* anatase TiO2 supercell of 16 formula units with 1 Ti replaced by In and 1 Li added interstitially, cell relaxed to zero stress, most favorable configuration found, in space group Pm: r2SCAN+rVV10 (remark: not checked against measurements; functionals give different space groups) average bond length at the In sites 2.101 Å, minimum In bond distance d_min 2.062 Å, effective CN of In atoms 5.8, largest indium shift from the ideal position 0.02 Å, average bond length at the Ti sites 1.948 Å, minimum Ti bond distance d_min 1.864 Å